Calculated properties

[DFT (r2SCAN)] hexagonal AlSi2Th (space group No. 187): mass density = 5.89 g/cm3, atomisation energy per atom = 5.14 eV/atom, total DOS at the Fermi energy = 0.255 per eV per atom
[DFT (r2SCAN)] triclinic B3Fe5Mn (space group No. 2): largest atomic magnetic moment = 2.57 μB, saturation magnetization = 1.99 T, absolute value of the spin polarization at E_F = 26 %, magnetic energy difference ΔE = E_other − E_FM (lowest-energy other order) = 16 meV per magnetic atom
[hybrid DFT (HSE06)] (NO2)Zr6(SO4)5F15 (space group P1): computed smallest direct band-gap energy E_g,dir = 3.42 eV, computed electronic band gap E_g with SOC included = 3.41 eV
[DFT (r2SCAN)] orthorhombic AuO2Ru (space group No. 36): mean atomic volume = 12.6 Å³/atom
[DFT (r2SCAN)] monoclinic Ba2GaO3 (space group No. 14): mean atomic volume = 19.3 Å³/atom
[DFT (r2SCAN)] cubic Cd4O3Te (space group No. 215): magnetic moment = 0.00 μB per atom
[r²SCAN+U] orthorhombic GaNiO3 (space group No. 74): magnetic moment = 0.20 μB per atom
[DFT (PBEsol)] (111) cubic MnMo surface (space group No. 227): surface formation energy = 3.30 J/m2
[r²SCAN+U] trigonal Ca11Fe2O14 (space group No. 164): magnetic moment = 0.00 μB per atom
[r²SCAN+rVV10] monoclinic AlOPZn (space group No. 3), without spin polarization: mass density = 3.82 g/cm3, atomisation energy per atom = 4.42 eV/atom
[r²SCAN+DMFT at 600 K with a fixed double counting] hexagonal GeMn3V2 (space group No. 194): magnetic-ion PDOS normalized to the total DOS at the poorer DMFT gap edge (0 when the gap is absent or determined by a wide band) = 0.00 %
[DFT (r2SCAN)] orthorhombic MgOSSr (space group No. 63): heat of formation = -2.45 eV/atom
[DFT (r2SCAN)] orthorhombic As4ScSr3Y (space group No. 62): computed E_g = 0.90 eV
[r²SCAN+rVV10] triclinic BLaN2 (space group No. 2): mass density = 5.85 g/cm3, energy above the convex hull of competing phases = -13 meV atom⁻¹, atomisation energy per atom = 6.65 eV/atom
[DFT (r2SCAN)] monoclinic B2O7Sn2 (space group No. 12): magnetic moment = 0.00 μB per atom
[PBEsol against the same mixture relaxed again] rhombohedral ordered Cs0.5Rb0.5Au (space group No. 166), compare: mixture: E(compound) − E(competing-phase mixture) in PBEsol = 99 meV atom⁻¹